First-principles data

Compound, System, Functional, Lattice parameter a [angstrom], b-axis length [angstrom], c [angstrom], Average distance from the dopant site to its 6 nearest neighbors [angstrom], Atomic volume change ΔΩ/Ω_0 [%]
B-Nb2O5, "Se_Nb, 1 in every 8 substituted", HSE06, 12.76, 4.946, 5.552, 2.059, 0.894